Formula  Space group  System  Theory  Remark  Result
M-phase (P21/c) HfO$_{2}$ (110) film with 3 layers of metal ions and vacuum on both sides  -  bare  r2SCAN+rVV10  not checked against measurements; it may have no barrier to the lower form; only metastable  average bond length of 2-fold coordinated O at the surface with the higher vacuum level 2.00 Å; average Bader charge of O bonded to 2 cations at the surface with the higher vacuum level -1.25 e; average bond length of 3-fold coordinated O at the surface with the higher vacuum level 2.12 Å; average Bader charge of O bonded to 3 cations at the surface with the higher vacuum level -1.31 e
diamond (carbon)  -  $\mathrm{Ru_{C}}$, net spin 1 μB at charge +1 and 0 μB at charge 0  DD-r2SCAN + one-dimensional multiphonon theory with HSE06 coupling  other routes probably dominate; such values missed their lab check badly, and real capture can be far faster  hole capture cross-section σ$_{p}$ at 300 K via direct multiphonon emission, defect charge q = 0 before capture 4.4e-21 cm²
a Si dangling bond (backed by two O and one Si) near the interface of SiO2 on Si(110)  -  1.4 Å into the amorphous SiO2 from interface 1, total charge 0, reaction: Si-H + H2O → Si-OH + H2  RPBE  one path at one site in one model; not checked against measurements  E$_{a}$ (forward) 1.67 eV
wurtzite zinc oxide  No. 186  $\mathrm{V_{Zn}}$-$\mathrm{Mg_{Zn}}$ associate, charge -1, spin 1/2, about Cs symmetry, nucleus: Zn with 4 O at 1.96 to 1.98 Å, 3.55 Å from the atom with the most spin  PBEsol on HSE06 geometries  the isotropic part lacks core polarization  a$_{iso}$(⁶⁷Zn) -2.93 MHz; axial component (A∥ − A$_{iso}$)/2 of the ⁶⁷Zn hyperfine tensor -0.43 MHz
AlN(0001) with a mixed 3:1 NH$_{2}$:NH$_{3}$ termination, one group on every top Al atom  -  reaction N-H* + MoO2Br2 → N-MoO2Br* + HBr, 1.00 nm² cell  HSE06-D3(BJ)//r2SCAN+rVV10  r2SCAN+rVV10 missed its lab check on barriers; the polar slab has an unscreened field  E$_{TS}$ relative to the separated reactants -0.42 eV
amorphous InGaZnO$_{4}$ bearing 6.9 OH groups per square nanometer  -  N atom (bonded to 2 C and Si; accepting an H bond from O) of intact adsorbed SiH(NMe2)3, coverage 0.86 per nm²  HSE06 ΔSCF on r2SCAN+rVV10 geometries  its lab check passed, but had no case like this; one small patch, and a learned potential made the glass; the surface is metastable, as it has a lower form; at best metastable, as a reacted form is lower  BE(N 1s) relative to E$_{vac}$ of the surface prior to adsorption (single-line experimental calibration) 403.36 eV
amorphous TiO$_{2}$ surface bearing 4.1 OH groups per nm²  -  reaction MoCl5 → MoCl4* + Cl* at a full inhibitor layer of bis(dimethylamino)dimethylsilane (bound by SiMe2(NMe2)2 + H* → SiC4H12N* + C2H7N; 2.0 per nm²), 1.46 nm² cell  rev-vdW-DF2//r2SCAN+rVV10  not checked against measurements; one patch of a glass that a learned potential made  E$_{TS}$ relative to the separated reactants -0.42 eV; ΔE$_{TS}$ = E$_{TS}$(with inhibitor) − E$_{TS}$(without inhibitor), best site on each surface 0.68 eV
wurtzite AlN with Ca on 16.7% of the cation sites and Si on 16.7% of the cation sites  -  (0001) film at -3% biaxial strain, one quasi-random Al32Ca8Si8N48 cell  PBEsol  the same calculation in r2SCAN+rVV10 missed its lab check  high-frequency dielectric constant perpendicular to the c axis 4.86; out-of-plane optical dielectric constant (parallel to c) 5.09
the aqueous cleavage of the Si-O bond of Si(CH3)(OH)2-OSiH3 (a cluster model of a low-k organosilicate) by H3PO4  -  3 further explicit waters, etchant at 1 mol/L, associative path  DLPNO-CCSD(T)/CBS//B3LYP-D4 plus ωB97M-V/SMD solvation  this method missed its lab check  largest free energy barrier at 25 °C measured from the reactants or any preceding minimum 96.3 kJ/mol; log₁₀(k$_{TST}$/s⁻¹) per bond (25 °C, [etchant] = 1 M) -4.1
hydroxylated monoclinic ZrO$_{2}$($\bar{1}$11) slab carrying 2.3 terminal OH groups, 2.3 bridging OH groups and 2.3 H$_{2}$O molecules per square nanometer  -  band of the bend of OH bonded to two Zr (the higher in wavenumber of 2 such; 3 modes per cell), 1.3 nm² cell  rev-vdW-DF2  such values missed their lab check in r2SCAN+rVV10  intensity-weighted band center in the harmonic approximation 906 1/cm
initially bare Ru(0001), after adsorbing 5.3 Br per nm²  -  reaction 1/2 Br2(g) → Br(surface), 0.76 nm² cell  r2SCAN+rVV10  this method missed its lab check  average reaction energy from zero to this coverage -2.80 eV; average reaction energy from 4.0 per nm² to this coverage -2.90 eV
a (110) superlattice of rutile TiO2 and SiO2  -  1 and 3 cation planes in turn, stress-free, space group Pmc21, the ideal rutile cell's axes a ≤ b  LDA  not checked against measurements  lattice parameter along the a axis 4.284 Å; cell length b 4.284 Å; cell length c 2.728 Å; volume per f.u. 25.04 Å3
reaction Co(tmeda)Cl2* + SiH3* → Co(tmeda)Cl* + SiH3Cl* on Co/Si-terminated CoSi(100)  -  tmeda: tetramethylethylenediamine  r2SCAN+rVV10//rev-vdW-DF2  this method puts whole depositions too far uphill; the energy of spin polarization is rev-vdW-DF2's; the slab's lower magnetic state isn't used  surface reaction energy ΔE, each adsorbate in its own cell 0.40 eV
[Ce(HO$_{2}$)(OH)(H$_{2}$O)$_{5}$]⁺(aq)  -  dodecahedral, doublet, ligand bound by 1 O and 1 OH, protonated at coordinated O; ligand, in any protonation state: peroxide  B3LYP-D4/C-PCM with 12 explicit outer waters  -  average Ce–O(ligand) bond length 2.410 Å; mean bond length from Ce to the ligand's OH 2.578 Å; mean Ce–O(hydroxido) bond length 2.359 Å; average cerium–water bond length 2.615 Å; H-bond count with outer waters (solute as donor) 11; number of H-bonds accepted by the solute from the outer waters 6
amorphous In-Ga-Zn oxide (In:Ga:Zn = 2:1:1)  -  Ga atom (bonded to 4 O; 2.65 Å from the defect) at interstitial H (charge +1; as a hydroxyl; nearest metals In at 2.5 Å, Ga at 2.7 Å, In at 2.7 Å, In at 2.8 Å and In at 3.1 Å)  r²SCAN  not checked against measurements; a learned potential made the glass; without the cell's charged background, about 0.2 eV higher per unit of positive charge; with the core hole its sign may differ  Ga 1s binding energy shift in the initial-state approximation, relative to the Ga mean in the pristine film 0.03 eV; initial-state contribution to the Ga 1s binding energy shift, referenced to the same atom with no defect present 0.17 eV
bare TiN(100)  -  reaction Zr(NMe2)4 → C8H23N4Zr* + H* (by C-H scission, on the surface's metal atoms; Zr(NMe2)4 = tetrakis(dimethylamido)zirconium) at a full inhibitor layer of acetic acid (bound by AcOH → C2H3O2* + ½ H2; 5.6 per nm²), 1.78 nm² cell  rev-vdW-DF2//r2SCAN+rVV10  not checked against measurements; from a constrained structure, not a true saddle  E$_{TS}$ relative to the separated reactants 2.76 eV; ΔE$_{TS}$ = E$_{TS}$(with inhibitor) − E$_{TS}$(without inhibitor), best site on each surface 4.48 eV
α-quartz silica  No. 154  $\mathrm{Si_{i}}$, net spin 0 μB at charge +4 and 1 μB at charge +3, in a metastable form at charge +3  r²SCAN  one charge is never the lowest (negative U); an unsure charge correction; such values missed their lab check  E$_{rel}$ (q = +4, from the q = +3 geometry) 3.32 eV
Ru(acac)2(CO)2 adsorbed on Ru/Si-terminated CsCl-type RuSi(110)  -  acac: acetylacetonate  detailed balance with unit sticking on r2SCAN+rVV10//rev-vdW-DF2  the same calculation in rev-vdW-DF2 missed its lab check on binding energies  log10(k$_{d}$/s⁻¹) for desorption at 200 °C 8.5; log10(k$_{d}$/s⁻¹) for desorption at 300 °C 10.6; log10(k$_{d}$/s⁻¹) for desorption at 400 °C 12.1
interstitial O in amorphous In-Zn-O with an In/Zn atomic ratio of 1/5  -  at a site where it rests at charge 0 as a peroxide ion, with O bonded to Zn at 1.99 Å, In at 2.21 Å, and O bonded to Zn at 2.03 Å, In at 2.20 Å, In at 2.47 Å, Fermi level at the conduction band minimum, against ½O2  HSE06 (relaxed in HSE06)  a learned potential made the glass; not checked against measurements, and a related check on crystals missed; one site in one model  E^f (q = 0) 0.70 eV; E^f (q = -2) -0.77 eV
fluorine incorporated in place of oxygen in an amorphous oxide of In, Ga and Zn in the atomic ratio 3:2:1  -  at an O site originally bonded to In at 2.08 Å, In at 2.13 Å, In at 2.27 Å  HISS  a learned potential made the glass; not checked against measurements; one site in one model  E$_{CBM}$ - E(+1/−1) -0.17 eV
N-covered Al(110) at a coverage of 2.2 N atoms/nm², starting from the clean surface  -  removal of one surface atom as Al(g), 0.90 nm² cell  rev-vdW-DF2//r2SCAN+rVV10  not checked against measurements; a rebuilt layer, which a real surface needn't reach; an upper bound  removal energy at the easiest site found, with any ligands taken from the surface 3.51 eV
zincblende Ge$_{0.5}$Si$_{0.5}$  No. 216  $\mathrm{Zn_{i}}$, ordered model, neutral  HSE06 (partly with r2SCAN force constants) + T-matrix and Boltzmann transport  the same calculation in r2SCAN missed its lab check; from a small supercell, whose images affect the defect strongly; the real, disordered material conducts heat much less well  defect concentration at which κ$_{latt}$(300 K) is 10% below its defect-free value 2.5e+18 cm⁻³; defect concentration at which κ$_{latt}$(300 K) is 50% below its defect-free value 4.9e+19 cm⁻³
the reaction SiH4* → SiH3* + H* on Mo(110) precovered with 6.2 Br per nm²  -  1.12 nm² cell  RPBE//rev-vdW-DF2  not checked against measurements; an adsorbed state may be short-lived; it may split as it lands  surface reaction energy ΔE, each adsorbate in its own cell -0.80 eV
adlayer of NbCp on Si-terminated NbSi2(10-12)  -  2.05 nm² cell  r2SCAN+rVV10//rev-vdW-DF2  not checked against measurements; the surface itself rearranges  mean energy of formation per adsorbate from Nb(s), CH$_{4}$(g) and H$_{2}$(g) at 2.0 per nm² 3.93 eV; mean energy of formation per adsorbate from Nb(s), CH$_{4}$(g) and H$_{2}$(g) at 2.4 per nm² 4.05 eV; mean energy of formation per adsorbate from Nb(s), CH$_{4}$(g) and H$_{2}$(g) at 2.9 per nm² 4.22 eV; mean energy of formation per adsorbate from Nb(s), CH$_{4}$(g) and H$_{2}$(g) at 3.4 per nm² 4.43 eV; mean energy of formation per adsorbate from Nb(s), CH$_{4}$(g) and H$_{2}$(g) at 4.9 per nm² 5.34 eV
wurtzite GaN  P63mc  interstitial Si, charge +4  PBEsol  -  shortest Si–Ga interatomic distance 2.48 Å; bond-stretching force constant k between Si and its nearest Ga neighbor 7.8 eV/Å²; 2nd shortest Si-Ga interatomic distance around Si 2.56 Å; Si–Ga stretching force constant for the 2nd nearest Ga atom 6.8 eV/Å²
clean (0001) face of hexagonal-phase La$_{2}$O$_{3}$  -  etch step HBr(g) → Br (on 2 La) + H (on 1 O) (HBr splitting its H-Br bond, starting over La and O), 1.20 nm² cell  r2SCAN+rVV10  not checked against measurements  E$_{ads}$ before reaction (negative = bound) -0.32 eV; energy of reaction, separated reactants to product -2.11 eV
Si(111) whose top-layer Si atoms each carry one Cl  -  etch step (*Si)2SiCl2 + HCl(g) → (*Si)SiCl3 + *SiH (HCl breaking the Si-Si back bond; once the site has reacted with 1 HCl), 1.15 nm² cell  r2SCAN+rVV10  includes the strain of a crowded layer  silicon-chlorine distance in the transition-state geometry, for the bond that forms 2.35 Å; silicon-hydrogen distance in the transition-state geometry, for the bond that forms 1.94 Å; interatomic Cl-H distance in the activated complex (bond cleaved by the reaction) 1.43 Å; r‡(Si-Si), bond cleaved in the reaction 3.09 Å; lower bound on the barrier's imaginary frequency along the reaction coordinate at the transition state 572 1/cm
amorphous In-Ga-Zn-O (In:Ga:Zn = 1:2:1)  -  Zn atom (bonded to 4 O; 3.85 Å from the defect) at an O vacancy (charge 0; the missing O was bonded to 1 In and 2 Ga; nearest metals In at 1.6 Å, Ga at 1.7 Å, Ga at 2.1 Å, Ga at 3.5 Å and Ga at 3.7 Å)  HSE06 on r2SCAN geometries  such values missed their lab check; a learned potential made the glass  ⁶⁷Zn quadrupolar coupling constant C_Q 31.1 MHz
wurtzite-phase AlN(0001) layer between two aluminum (111) contacts held at the same potential  -  8 cation planes thick, fcc Al strained to fit the film, abrupt single-domain model  LDA on r2SCAN+rVV10 geometries  not checked against measurements; an electrode reconstructed  out-of-plane electric field E$_{z}$ inside the film (negative if antiparallel to P) 0.4 MV/cm
tetragonal (P42/nmc) ZrO2 with Ba on 3.12% of the cation sites and compensating vacancies on 1.56% of the O sites  -  clamped to the polar phase's (111) plane at 0% biaxial strain, in its own lowest orientation, one quasi-random Zr31BaO63 cell  LDA  not checked against measurements  pseudocubic short-axis length 5.062 Å; middle pseudocubic lattice parameter 5.064 Å; longest pseudocubic lattice constant 5.141 Å
gas-phase reaction Mo(OMe)6 → MoH(OMe)5 + HCHO  -  -  PBE0-D3(BJ)  not checked against measurements  ΔH_298K for the reaction 175.7 kJ/mol; entropy change of the reaction at 298 K and 1 bar 170 J/(mol K)
BiReO$_{4}$  No. 63  r2SCAN structure, axes a < c < b  PBEsol  -  resistivity–mean free path product for transport along a, constant-λ approximation 13.7 ×10⁻¹⁶ Ω m²; ρλ along the b axis at constant λ 539 ×10⁻¹⁶ Ω m²; resistivity–mean free path product for transport along c, constant-λ approximation 18.9 ×10⁻¹⁶ Ω m²; product of bulk resistivity and electron mean free path ρ$_{0λ}$ (constant λ, conductivity averaged over directions) 23.5 ×10⁻¹⁶ Ω m²